{"compound": "AlAu4CaSc2", "space_group": "R-3m, no. 166", "method": "r2SCAN", "V/N [Å³/atom]": 19.7}
{"compound": "Al8MoSc3", "space_group": "R3m, no. 160", "method": "r2SCAN", "reflectance at 450 nm [%]": 56, "reflectance at 550 nm [%]": 57, "reflectance at 633 nm [%]": 58, "reflectance at 650 nm [%]": 58}